Simulation summary

DFT-PBEsol run on BaPtAuBi2 (P21/m) (remark: without LO-TO splitting) finished: top zone-centre optical mode = 138 cm⁻¹
SevenNet-0 (machine-learned potential) run on Mo₆Cr₇ (R3̄m, no. 166) (remark: without LO-TO splitting) finished: top zone-centre optical mode = 331 cm⁻¹
DFT-PBEsol run on ZrTiPt2Si2 (Pmc21) (remark: without LO-TO splitting) finished: top zone-centre optical mode = 429 cm⁻¹
DFT-PBEsol run on CoPtNi₃ (R3m, no. 160) (remark: without LO-TO splitting) finished: top zone-centre optical mode = 295 cm⁻¹
MACE-MPA-0 (machine-learned potential) run on Ru₄FeAl₅ (P4/mmm, no. 123) (remark: without LO-TO splitting) finished: top zone-centre optical mode = 316 cm⁻¹
DFT (r2SCAN) run on MnRh₃Pt (P2₁/m, no. 11) (remark: not the ground state; without LO-TO splitting) finished: top zone-centre optical mode = 237 cm⁻¹
SevenNet-l3i5+D3(BJ) (machine-learned potential) run on SrPb₂F₆ (Immm, no. 71) (remark: without LO-TO splitting) finished: top zone-centre optical mode = 330 cm⁻¹
DFT-PBEsol run on Hf₆C₃N₂O (C2/m, no. 12) (remark: without LO-TO splitting) finished: top zone-centre optical mode = 665 cm⁻¹
DFT-PBEsol run on Zr₃C (R3̄m, no. 166) (remark: without LO-TO splitting) finished: top zone-centre optical mode = 549 cm⁻¹
rVV10 run on In₂PbF₄ (I4/mmm, no. 139) (remark: without LO-TO splitting) finished: top zone-centre optical mode = 317 cm⁻¹
DFT-PBEsol run on Fe₅Al₂ (R3̄m, no. 166) (remark: without LO-TO splitting) finished: top zone-centre optical mode = 401 cm⁻¹
DFT-PBEsol run on SrLaIr₂Ge₄ (Amm2, no. 38) (remark: without LO-TO splitting) finished: top zone-centre optical mode = 253 cm⁻¹
PET-OMAD-S (machine-learned potential) run on Rh₈Al (I4/mmm, no. 139) (remark: without LO-TO splitting) finished: top zone-centre optical mode = 299 cm⁻¹
PET-OMat-S+D3(BJ) (machine-learned potential) run on Hf₂Zr₂SnS₁₀ (C2/m, no. 12) (remark: without LO-TO splitting) finished: top zone-centre optical mode = 342 cm⁻¹
DFT-PBEsol run on V5Se2S2 (C2/m) (remark: without LO-TO splitting) finished: top zone-centre optical mode = 417 cm⁻¹
DFT (LDA) run on Ga3NPSb (Imm2) (remark: without LO-TO splitting) finished: top zone-centre optical mode = 432 cm⁻¹
DFT-PBEsol run on GaB₄As₅ (Imm2, no. 44) (remark: without LO-TO splitting) finished: top zone-centre optical mode = 678 cm⁻¹
DFT-PBEsol run on ordered NiGe₀.₅Si₀.₅ (P2₁/m, no. 11) (remark: without LO-TO splitting) finished: top zone-centre optical mode = 389 cm⁻¹
DFT-PBEsol run on V₄GeSiN₂ (P6̄m2, no. 187) (remark: without LO-TO splitting) finished: top zone-centre optical mode = 617 cm⁻¹
PET-OMat-S (machine-learned potential) run on CaCuIn (P-62m) (remark: without LO-TO splitting) finished: top zone-centre optical mode = 174 cm⁻¹
DFT-PBEsol run on CsRbTlSb (Imm2) (remark: without LO-TO splitting) finished: top zone-centre optical mode = 115 cm⁻¹
PET-OMat-S (machine-learned potential) run on CoNi₃Cu₂ (P3̄m1, no. 164) (remark: without LO-TO splitting) finished: top zone-centre optical mode = 278 cm⁻¹
MACE-MPA-0 (machine-learned potential) run on Sc6GeTe5 (C2/m) (remark: without LO-TO splitting) finished: top zone-centre optical mode = 226 cm⁻¹
DFT-PBEsol run on ScPtAgIn (F4̄3m, no. 216) (remark: without LO-TO splitting) finished: top zone-centre optical mode = 212 cm⁻¹
DFT-PBEsol run on ordered SnS₀.₂Te₀.₈ (R3̄m, no. 166) (remark: without LO-TO splitting) finished: top zone-centre optical mode = 184 cm⁻¹
PET-OMat-S (machine-learned potential) run on Ti₈Si (I4/mmm, no. 139) (remark: without LO-TO splitting) finished: top zone-centre optical mode = 295 cm⁻¹
PET-OMAD-S (machine-learned potential) run on MgLaPdAg (R3m, no. 160) (remark: without LO-TO splitting) finished: top zone-centre optical mode = 254 cm⁻¹
PET-MAD-S 1.6 (machine-learned potential) run on Cu₂ZnI₄ (I4̄2m, no. 121) (remark: without LO-TO splitting) finished: top zone-centre optical mode = 177 cm⁻¹
DFT-PBEsol run on MgAu₂Bi (P4/mmm, no. 123) (remark: without LO-TO splitting) finished: top zone-centre optical mode = 220 cm⁻¹
DFT-PBEsol run on BaIrRh₂In₄ (R3̄m, no. 166) (remark: without LO-TO splitting) finished: top zone-centre optical mode = 194 cm⁻¹
DFT-PBEsol run on MnCo₈ (I4/mmm, no. 139) (remark: without LO-TO splitting) finished: top zone-centre optical mode = 277 cm⁻¹
DFT-PBEsol run on Sr₂TeH₂ (I4/mmm, no. 139) (remark: without LO-TO splitting) finished: top zone-centre optical mode = 892 cm⁻¹